First-principles data

Crystal  Symmetry  Method  Result
GaCo$_{4}$Ge$_{5}$  P$\bar{3}$m1, #164  r²SCAN  V/N 13 Å3/atom
Sn$_{2}$In$_{2}$Ba$_{3}$Br$_{2}$  P6$_{3}$/mmc, #194  r2SCAN+rVV10  magnetic moment 0.0 μ_B/atom